DFT results

c-BN, Si_i center, growth conditions chosen to minimise the dopant's formation energy, Si chemical potential 0 eV referenced to the element | r²SCAN with HSE06 band edges (remark: a lower state may be missing; an unsure finite-size correction; not checked against measurements) | defect formation energy at the valence band maximum (q = +4) 5.55 eV | defect formation energy at the valence band maximum (q = +3) 7.26 eV
Si-I, Au_Si center, N↑ − N↓ equivalent to 1 μB at q = 0 and 0 μB at q = -1 | DD-r²SCAN (remark: the spin is unsure; such values missed their lab check) | Franck–Condon shift d_FC in charge state 0, from the geometry of charge state -1 0.12 eV | mean number of phonons emitted (Huang–Rhys factor) on relaxing in charge state 0 from the charge -1 geometry 7.5 | effective phonon energy ħΩ in charge state 0, along the 0/-1 configuration coordinate 16 meV | Franck–Condon shift d_FC in charge state -1, from the geometry of charge state 0 0.12 eV | mean number of phonons emitted (Huang–Rhys factor) on relaxing in charge state -1 from the charge 0 geometry 7.8 | effective phonon energy ħΩ in charge state -1, along the 0/-1 configuration coordinate 16 meV
MgO (Fm-3m), Ce on Mg's site, charge +2, no free-carrier scattering, 1e20 defects/cm³ | r²SCAN + T-matrix and Boltzmann transport (remark: this method missed its lab check on dopants that give free carriers; the defect's scattering is probably a little low) | lattice thermal conductivity κ_L at 200 K 47.3 W/mK | lattice thermal conductivity κ_L at 400 K 27.2 W/mK | lattice thermal conductivity κ_L at 600 K 18.8 W/mK
gas-phase reaction Ga(NMe2)(OiPr)2 → Ga(NMe2)(OiPr) + OiPr | PBE0-D3(BJ) (remark: not checked against measurements) | DH_298 (bond dissociation enthalpy) 356.3 kJ/mol | ΔS_rxn at 298 K and 1 bar 195 J/(mol K)
amorphous AlF3, reaction AlI* + F* + HI(g) → AlI2* + HF(g) at a top Al atom (originally bonded to 5 F), 1.39 nm² cell | HSE06-D3(BJ)//r²SCAN+rVV10 (remark: not checked against measurements; one site of one small amorphous model) | reaction energy of ligand uptake 0.39 eV
gaseous CHCCHCHCHO, 10 Pa in 100 Pa of N2 | unimolecular rate theory on ωB97M(2)//PBE0-D3(BJ) (remark: the same calculation in ωB97M-V missed its lab check on main-group rates; faster routes may be missing) | log10(k_max / s⁻¹) for total one-step unimolecular decomposition at 100 °C, with k_max an upper bound -31.7 | log10(k_max / s⁻¹) for total one-step unimolecular decomposition at 200 °C, with k_max an upper bound -21.4 | log10(k_max / s⁻¹) for total one-step unimolecular decomposition at 300 °C, with k_max an upper bound -14.6 | log10(k_max / s⁻¹) for total one-step unimolecular decomposition at 400 °C, with k_max an upper bound -9.9 | temperature at which the upper bound on the total single-step unimolecular decomposition rate constant reaches 0.01 s⁻¹ 675 °C
stack of Al2SiO5 on GaN(0001), GaN/Al2SiO5 interface no. 2, GaN (000-1) N-face | HISS (remark: one small model of the interface; the same calculation in HSE06 missed its lab check) | VBO (VBM of GaN minus VBM of amorphous Al2SiO5) 1.19 eV | E_CBM(a-Al2SiO5) − E_CBM(GaN) 1.52 eV
wurtzite GaN (P63mc), Al on Ga's site next to a vacancy of Ga, charge 0, spin 3/2, about Cs symmetry, nucleus: Ga with 4 N at 1.92 to 1.96 Å, 1.92 Å from the atom with the most spin, mean of 2 alike, the higher in isotropic coupling's size of 2 such | DD-PBE0 on HSE06 geometries | ⁶⁹Ga quadrupolar coupling constant C_Q 8.23 MHz | N↑ − N↓ in the atom's Voronoi cell -0.004 electrons
AsEt3 adsorbed on α-cristobalite SiO2(101) with 4.9 single silanols per nm², coverage 0.61 per nm², intact | ωB97M-V//r²SCAN+rVV10 (remark: the same calculation in r2SCAN+rVV10 missed its lab check) | adsorption energy (negative if bound) -0.72 eV
amorphous Si4O5N2, one H2O molecule, at one cell's bottleneck, in a ring of 6 Si, 1 N and 5 O atoms, centred 1.91 Å from the nearest atom of the undisturbed glass, closest contact H to O 1.88 Å | r²SCAN+rVV10 (remark: not checked against measurements; a learned potential made the glass; for the intact gas, which may also react with the glass) | activation energy for permeation, from the gas phase to the top of the easiest path through the glass 0.66 eV | diffusion energy barrier ΔE_diff (top of the easiest pathway through the glass, with the lowest-energy site as zero) 1.30 eV | ZPE correction to the activation energy of permeation 0.13 eV
a free-standing (110) film of 8 cation layers cut from tetragonal (P42/nmc) ZrO2, indexed on a 3.6 × 3.6 × 5.2 Å cell, with 2 H2O taken up on each face per 26 Å² cell | r²SCAN+rVV10 (remark: not checked against measurements) | cation-plane spacing d(1–2), numbered from the outermost plane, mean of top and bottom 2.542 angstrom | cation-plane spacing d(2–3), numbered from the outermost plane, mean of top and bottom 2.538 angstrom | cation-plane spacing d(3–4), numbered from the outermost plane, mean of top and bottom 2.545 angstrom | cation-plane spacing d(4–5), numbered from the outermost plane, mean of top and bottom 2.542 angstrom
cyclo-C(CH2)CHCHCHCH_ads at the Rh(111) surface | RPBE//rev-vdW-DF2 (remark: the same calculation in rev-vdW-DF2 missed its lab check on binding energies) | ΔG of adsorption at 200 °C and a pressure of 10 Pa, harmonic adsorbate model -0.51 eV | ΔG of adsorption at 300 °C and a pressure of 10 Pa, harmonic adsorbate model -0.22 eV | ΔG of adsorption at 400 °C and a pressure of 10 Pa, harmonic adsorbate model 0.07 eV
breaking of the silicon-silicon bond in Si(SiH3)F2-SiH3 (a molecular model of silicon) by HCl under aqueous conditions, extra explicit H2O: 3, etchant: 1 mol/L, preassociated, mechanism: associative | ωB97M-V/SMD//B3LYP-D4 (remark: this method missed its lab check) | activation free energy at 25 °C (largest rise from the reactants or any earlier minimum) 112.8 kJ/mol | per-bond log10 TST rate (rate in s⁻¹) for 1 M preassociated etchant at T = 25 °C -7.0
monoclinic HfO2(001)/amorphous SiO2 stack, Si atom (bonded to 4 O at 1.59 to 1.64 Å; 2.2 Å from the defect's centre; 3.0 Å into the amorphous SiO2 from the interface) at interstitial H (charge +1; 2.2 Å into the amorphous SiO2 from the interface) in a stack | HSE06 ΔSCF (remark: atoms' shifts narrowly missed their lab check; one small model of the interface; includes a wider rearrangement of the stack; the frozen core made Si's shifts 12% too large in test molecules) | Si 2p core-electron binding energy shift (ΔCEBE), zeroed at the interior average of the amorphous SiO2 film without the defect -0.09 eV
gas-phase protolysis Pt(MeCp)(CH3)3 + N2H4 → Pt(NH2NH)(MeCp)(CH3)2 + CH4 | transition-state theory with Eckart tunneling on PBE0-D3(BJ)//ωB97X-D3(BJ) (remark: the same calculation in ωB97M-V missed its lab check on rates) | log10 k at 100 °C (high-pressure limit, k in cm³ molecule⁻¹ s⁻¹) -37.8 | log10 k at 200 °C (high-pressure limit, k in cm³ molecule⁻¹ s⁻¹) -33.3 | log10 k at 300 °C (high-pressure limit, k in cm³ molecule⁻¹ s⁻¹) -30.1 | log10 k at 400 °C (high-pressure limit, k in cm³ molecule⁻¹ s⁻¹) -27.9
the reaction COOH* → CO2* + H* on Mo(110) precovered with 10.7 O per nm², 1.12 nm² cell | RPBE//rev-vdW-DF2 (remark: not checked against measurements; the layer rearranges into a lower form than its reference; the layer has a lower arrangement that the search missed) | energy of reaction with all species adsorbed separately 0.49 eV
Cu adatom (single) on Cu(111), top layer Cu_3W in composition | transition-state theory on r²SCAN+rVV10 with PBEsol's prefactor (remark: not checked against measurements; the added element's arrangement is assumed; the prefactor is assumed, and may be tenfold off) | Γ_ex per path for adatom exchange with a surface atom at 25 °C 4100 s⁻¹ | Γ_ex per path for adatom exchange with a surface atom at 100 °C 230000 s⁻¹ | Γ_ex per path for adatom exchange with a surface atom at 250 °C 2.2e+07 s⁻¹ | Γ_ex per path for adatom exchange with a surface atom at 400 °C 2.8e+08 s⁻¹
tungsten (110) surface, bare before adsorption, with 4.7 × 10¹⁴ Cl atoms/cm² adsorbed, reaction Cl(g) → Cl(surface), periodic surface cell, 0.85 nm² in area | r²SCAN+rVV10 (remark: this method missed its lab check) | mean energy change of the reaction on going from zero to this coverage -4.38 eV
aqueous-phase HF attack that cleaves the Zr–O bond of the Zr-silicate model cluster Zr(OH)3-OSi(OH)3, 3 added explicit waters, c(etchant) = 1 mol/L, via initial addition of the new group to the metal | LC-ωPBE-D3(BJ)/SMD//B3LYP-D4 (remark: this method missed its lab check; includes the metal's uptake of water; the metal may hold too few waters; forms with a further bridge, which can be much lower, were left out) | Gibbs free energy of the product complex relative to the separated reactants at 25 °C -52.8 kJ/mol
free-standing (101) slab of polar orthorhombic (Pca21) HfO2 with 8 cation layers, polar c axis, 3 NH substituting for O per face in a 36 Å² surface cell | r²SCAN+rVV10 (remark: not checked against measurements) | total energy of the corresponding bulk phase relative to the bulk m-phase (P21/c) 44.8 meV per cation
amorphous Ga-Zn oxide (Ga:Zn = 5:1), Ga atom (neighbours O at 1.82, 1.84, 1.84 and 1.85 Å; nearest metal Ga at 2.80 Å; 4.08 Å from the defect) at an O vacancy (charge +1; the missing O was bonded to 3 Ga and 1 Zn; nearest metals Ga at 1.6 Å, Zn at 2.2 Å, Ga at 2.5 Å, Ga at 2.5 Å and Ga at 3.2 Å) | LAK on r²SCAN geometries (remark: not checked against measurements; a learned potential made the glass; the isotropic part lacks core polarization; this form is never the stable one in HSE06) | isotropic hyperfine coupling a_iso of gallium-69 142 MHz | ⁶⁹Ga principal HFCC (smallest in magnitude) 137 MHz | principal ⁶⁹Ga hyperfine coupling constant of intermediate magnitude 137 MHz | principal ⁶⁹Ga hyperfine coupling constant of largest magnitude 151 MHz
CH3NHCHCH2 adsorbed on the Co/Si-terminated CoSi(100) surface | optB88-vdW//rev-vdW-DF2 (remark: the same calculation in rev-vdW-DF2 missed its lab check on binding energies) | ΔG of adsorption at 200 °C and a pressure of 10 Pa, harmonic adsorbate model -0.32 eV | ΔG of adsorption at 300 °C and a pressure of 10 Pa, harmonic adsorbate model -0.03 eV | ΔG of adsorption at 400 °C and a pressure of 10 Pa, harmonic adsorbate model 0.25 eV
gas-phase dissociation AlH3(NCMe)⁻ → AlH2(NCMe) + H⁻, NCMe: acetonitrile | ωB97M-V//ωB97X-D3(BJ) (remark: not checked against measurements) | energy change on dissociation at 0 K 3.14 eV
pristine (0001) facet of Ru, ordered monolayer of the carboxylic acid C3H6O2 (R-COOH → RCOO* + ½ H2, R = ethyl), molecules packed at 3.97 per nm², 1 to a cell | r²SCAN+rVV10 on rev-vdW-DF2 geometries (remark: not checked against measurements) | monolayer formation energy per molecule from the uncoated substrate and the vapor (negative values favorable) -1.59 eV | work function of the surface without the monolayer 5.17 eV